Computed values

We ran DFT (PBEsol) on monoclinic HfO$_2$, space group P21/c, with Mg on 3.12% and Nb on 6.25% of cation sites (stress-free, one quasi-random Hf29Nb2MgO64 cell) (remark: not checked against measurements) and found that its direction-averaged optical permittivity is 5.05.